Computed values

amorphous InGaZnO4 with a low mass density of 5.53 g cm⁻³, O atom (neighbours Zn at 1.98 Å (which has 4 O), Zn at 1.99 Å (4 O), In at 2.08 Å (5 O), In at 2.38 Å (4 O); 3.69 Å from the defect) at an O vacancy holding one H (charge -1; as H on metal; the missing O was bonded to 3 In and 1 Zn; nearest metals In at 1.7 Å, Zn at 2.0 Å, In at 2.5 Å, In at 2.7 Å and In at 2.8 Å); HSE06 on r2SCAN geometries (remark: such values missed their lab check; a learned potential made the glass; it may ionize in a larger cell; metals trap two of the electrons, and in HSE06 such forms are almost never as stable as charge +1); ¹⁷O C_Q 3.00 MHz; quadrupole asymmetry parameter η 0.24